Computed values

Compound  Symmetry  System  Functional  Remark  CTL (0/-1) referenced to the valence band edge, +2% in-plane biaxial strain on (001) [eV]
alpha-quartz SiO2  P3221  B on Si's site next to Zr on Si's site, in its lowest form at each charge  hybrid DFT (HSE06)  the supercell may bias an open shell's anisotropy; it may have changed its form; not checked against measurements  1.985